Q: What does DD-PBE0 on HSE06 geometries give for the titanium interstitial in germanium (Ge) (at the measured lattice, charge +1, spin 3/2, about Td symmetry, nucleus: Ge with 4 Ge at 2.43 to 2.52 Å and 1 Ti at 2.57 Å, 2.57 Å from the atom with the most spin, mean of 4 alike) (remark: the isotropic part lacks core polarization)?
A: The isotropic ⁷³Ge hyperfine coupling a is 1.65 MHz and the axial ⁷³Ge hyperfine coupling b (A∥ = a + 2b) is -0.21 MHz.